First-principles data

[r2SCAN] amorphous multicomponent oxide with In, Ga and Zn cations in a mole ratio of 2:1:1, Zn atom (bonded to 5 O; 3.57 Å from the defect) at interstitial H (charge -1; as H on metal; nearest metals In at 1.8 Å, In at 2.3 Å, Zn at 2.4 Å, Zn at 3.0 Å and Zn at 3.1 Å) (remark: such values missed their lab check; a learned potential made the glass; usually not the lowest form at this charge): quadrupole coupling C_Q of ⁶⁷Zn = -25.7 MHz, field-gradient asymmetry η = 0.32
[r2SCAN] Ga-Zn-O in the amorphous phase (Ga:Zn at. ratio 1:2), Zn atom (bonded to 4 O; 3.67 Å from the defect) at an O vacancy holding two H (charge +2; as one H on metal and a hydroxyl; the missing O was bonded to 2 Ga and 1 Zn; nearest metals Ga at 1.8 Å, Ga at 1.9 Å, Zn at 2.3 Å, Zn at 2.7 Å and Zn at 3.6 Å) (remark: such values missed their lab check; a learned potential made the glass): quadrupole coupling C_Q of ⁶⁷Zn = -24.3 MHz, field-gradient asymmetry η = 0.33
[HSE06 on r2SCAN geometries] amorphous multicomponent oxide with In, Ga and Zn cations in a mole ratio of 3:1:2, Zn atom (bonded to 4 O at 1.93 to 2.02 Å), defect-free, quenched sample 6 (remark: such values missed their lab check; a learned potential made the glass): quadrupole coupling C_Q of ⁶⁷Zn = 15.5 MHz
[HSE06 on r2SCAN geometries] In-Zn-O in the amorphous phase (In:Zn at. ratio 1:1), Zn atom (bonded to 4 O at 1.89 to 2.08 Å) (the higher in coupling of 2 such), defect-free, quenched sample 2 (remark: such values missed their lab check; a learned potential made the glass): quadrupole coupling C_Q of ⁶⁷Zn = 34.4 MHz